Computed values

According to EAM (force field), Ni2Ag3 in I4/mmm (remark: without LO-TO splitting) has a top zone-centre optical mode of 235 cm-1.
According to LDA, tetragonal lithium aluminum disulfide in I-42d (remark: without LO-TO splitting) has a top zone-centre optical mode of 449 cm-1.
At the PBEsol level, hexagonal Sc$_{3}$Ir$_{2}$Cd$_{3}$ in P-62m (remark: without LO-TO splitting) shows a top zone-centre optical mode of 269 cm-1.
According to EAM (force field), monoclinic Co$_{2}$Cu in P2/m (remark: without LO-TO splitting) has a top zone-centre optical mode of 307 cm-1.